Computed values

We ran PBEsol on Mg3TaNb2N6 (space group C2/m) and found that its calculated band gap is 0.00 eV.
When CsC4N3 (space group P-1) is calculated with mTASK, the conduction-band effective mass is 6.17 m0.
We ran DD-RSH-CAM on AlN (space group F-43m) (+1.5% uniaxial strain along [001]) and found that its calculated band gap is 5.39 eV. In experiments on unstrained AlN (zincblende, F-43m), the band gap is 5.34 eV.
We ran rVV10 on PdPt2Se6 (space group R-3) and found that its average volume per atom is 21.5 Å3/atom.